DFT results

According to optB88-vdW//rev-vdW-DF2, cyclo[C(CC)CHCH(O)CHCH]* → CHCHCH(O)CHCCC* on Ru(101̄1) (remark: not checked against measurements) has a reaction energy relative to isolated adsorbed species, without coadsorbate interactions of 0.48 eV. According to optB88-vdW//rev-vdW-DF2, cyclo[C(CHCH₂)CHCH(O)CHCHCH]* + O* → cyclo[C(CCH₂)CHCH(O)CHCHCH]* + OH* on Mo(111) (remark: not checked against measurements) has a reaction energy relative to isolated adsorbed species, without coadsorbate interactions of 0.68 eV.